Computed values

Fe5Si3O12 [R-3c, #167] by r2SCAN+U => volumetric mass density 4.55 g/cm^3, signed distance to the hull of all other phases (positive above) 42 meV atom⁻¹
LaBe2H7 [Cm, #8] by PBEsol => E_form -0.31 eV atom⁻¹